Calculated properties

According to PBE0-D3(BJ), gaseous Sc(OSiMe3)3 has a molecular dipole moment of 0.21 D, a highest occupied molecular orbital (HOMO) energy of -7.65 eV, a calculated energy difference between the LUMO and the HOMO of 5.98 eV, a ZPE of 905.1 kJ mol⁻¹, a standard entropy S° at 298 K of 808 J/(mol K) and a wavenumber of the strongest IR-active mode in the harmonic approximation of 969 cm⁻¹.

According to ωB97X-D3(BJ), gaseous Pt(CH3)2(CO)2 has a μ of 1.46 D.

According to PBE0-D3(BJ), gaseous Ag(hfac)(OH2) (hfac: hexafluoroacetylacetonato) has a molecular dipole moment of 5.68 D, a highest occupied molecular orbital (HOMO) energy of -7.25 eV, a calculated energy difference between the LUMO and the HOMO of 5.13 eV, a ZPE of 239.9 kJ mol⁻¹, a standard entropy S° at 298 K of 555 J/(mol K) and a wavenumber of the strongest IR-active mode in the harmonic approximation of 1186 cm⁻¹.

At the scalar-relativistic r²SCAN level, an isolated neutral O–Pb atom pair (lowest state found, positive when the dipole vector (− to +) points toward Pb) shows a μ at 1.1 Å separation of -1.94 D, a μ at 1.2 Å separation of -2.06 D, a μ at 1.3 Å separation of -0.59 D, a μ at 1.4 Å separation of 0.61 D, a μ at 1.5 Å separation of 1.61 D and a μ at 1.6 Å separation of 2.46 D.

At the ωB97M-V without VV10//ωB97X-D3(BJ) level, gaseous Mo(C6H6)(CO)3 (name: (benzene)tricarbonylmolybdenum) shows a dipole moment μ of 5.55 D.

According to PBE0-D3(BJ), gaseous TeClI has a molecular dipole moment of 1.42 D, a highest occupied molecular orbital (HOMO) energy of -6.49 eV, a calculated energy difference between the LUMO and the HOMO of 3.52 eV, a ZPE of 4.1 kJ mol⁻¹, a standard entropy S° at 298 K of 328 J/(mol K) and a wavenumber of the strongest IR-active mode in the harmonic approximation of 374 cm⁻¹.

At the PBE0-D3(BJ) level, gaseous Be(OEt)2 shows a molecular dipole moment of 1.31 D, a highest occupied molecular orbital (HOMO) energy of -7.69 eV, a calculated energy difference between the LUMO and the HOMO of 7.41 eV, a ZPE of 375.2 kJ mol⁻¹, a standard entropy S° at 298 K of 404 J/(mol K) and a wavenumber of the strongest IR-active mode in the harmonic approximation of 1595 cm⁻¹.

According to rev-vdW-DF2, gaseous Sc(C5Me5)(C4H14NSi2)2 (C4H14NSi2 has SMILES C[SiH](C)[N-][SiH](C)C) (from the crystal with space group P-1, 2 formula units per primitive cell, an ordered model of a disordered crystal) has a μ of 0.08 D, a mean Sc–N bond distance of 2.090 Å and a mean Sc–C bond distance of 2.474 Å.

According to scalar-relativistic r²SCAN, an isolated pair of neutral V and As atoms (lowest electronic state found, positive if the As end is positive) has a μ at 0.6 Å separation of -4.73 D, a μ at 0.7 Å separation of -4.83 D, a μ at 0.8 Å separation of -4.28 D, a μ at 0.9 Å separation of -3.47 D, a μ at 1 Å separation of 0.05 D and a μ at 1.1 Å separation of -0.91 D.

At the ωB97X-D3(BJ) level, gaseous Ru(CH3CH(CH3)O)Cp(CO)2 shows a μ of 3.90 D.

According to ωB97X-D3(BJ), gaseous Ir(chd)I (chd: 1,3-cyclohexadiene) has a μ of 4.59 D.

According to scalar-relativistic r²SCAN, an isolated pair of neutral Co and Ir atoms (lowest electronic state found, positive if the Ir end is positive) has a μ at 1.4 Å separation of 0.19 D, a μ at 1.5 Å separation of -0.04 D, a μ at 1.6 Å separation of -0.51 D, a μ at 1.8 Å separation of -1.37 D and a μ at 2 Å separation of -0.10 D.

According to rev-vdW-DF2, gaseous Rh(C6H10)(C5H5) (C6H10 has SMILES C=CCCC=C) (from the crystal with space group Pc, 2 formula units per primitive cell, hypothetical packing copied from the Co analogue, an ordered model of a disordered crystal) has a μ of 0.50 D and a mean Rh–C bond distance of 2.199 Å.

At the rev-vdW-DF2 level, gaseous Ti(C6H6NO)2(OiPr)2 (C6H6NO has SMILES [O-]Cc1ccccn1) (from the crystal with space group P21/c, 4 formula units per primitive cell) shows a μ of 7.20 D, a mean Ti–O bond distance of 1.887 Å and a mean Ti–N bond distance of 2.274 Å.

At the scalar-relativistic r²SCAN level, an isolated neutral Ca–Ta atom pair (lowest state found, positive when the dipole vector (− to +) points toward Ta) shows a μ at 0.7 Å separation of -0.52 D, a μ at 0.8 Å separation of 0.51 D, a μ at 0.9 Å separation of -0.44 D, a μ at 1 Å separation of -0.19 D, a μ at 1.1 Å separation of 0.14 D and a μ at 1.2 Å separation of 0.05 D.

According to scalar-relativistic r²SCAN, an isolated neutral Sr–In atom pair (lowest state found, positive when the dipole vector (− to +) points toward In) has a μ at 1.3 Å separation of -8.04 D, a μ at 1.4 Å separation of -8.20 D, a μ at 1.5 Å separation of -8.25 D, a μ at 1.6 Å separation of -2.47 D, a μ at 1.8 Å separation of -2.40 D and a μ at 2 Å separation of -2.38 D.